Computed values

- Sc3Al2InN6 (Cm): vdW-DF-cx (remark: doubtful: it includes the strain energy of another functional's geometry) energy of mixing from ScInN2 and ScAlN2 in the C2/m structure 25.77 meV/atom